compound & space group & system & theory & calculated largest eigenvalue gap in the neighborhood of the Fermi level [eV] & calculated HOMO-LUMO gap [eV] \\
\hline
Mg$_{2}$CdZn$_{3}$S$_{6}$ & #8 & neutral vacant S site (next to 4 Zn), supercell size: 24 atoms & AM05 & 2.019 & 2.019 \\